Crystal & Symmetry & System & Functional & Remark & Result \\
\hline
LaGaO3 & Pm-3m & - & PBEsol & - & formation energy per atom -2.8 eV/atom \\
BiSnSbS$_4$ & - & free-standing 2D crystal, 180°-twisted bilayer with S directly above non-interfacial S & rev-vdW-DF2 & - & lattice constant a 3.998 Å; average nearest-neighbour interatomic distance 2.784 Å; height difference Δz between the highest and lowest atoms 22.69 Å; center-to-center interlayer distance 12.69 Å \\
GaInSSe & - & free-standing 2D crystal, bilayer, 0° twist, Se at the hollow site & HSE06@PBE & doubtful & electron affinity χ 4.4 eV \\
PbCaCl$_4$ & R-3m & superlattice with 1/1 periodicity & GLLB-SC & - & m$_e$* 0.88 m₀ \\
SnZn$_2$Ru$_4$Ge & P4/mmm & superlattice with 3/3 periodicity & PET-OMat-S (machine-learned potential) & - & V/N 15 Å^3/atom \\
HfSnCl8 & P2 & 1 + 1 superlattice & r2SCAN+D3(BJ) & - & m$_e$* 2.78 m₀ \\
Bi2AlRuO6 & R3 & 1 + 1 superlattice & PBE & - & V/N 12 Å^3/atom \\
ScSbTe3 & - & sheet, two layers, turned 180°, Te over a deeper Te & HSE06 & doubtful: the step to a band edge, which was taken from another method's bands, may not hold here & calculated direct band gap 0.293 eV \\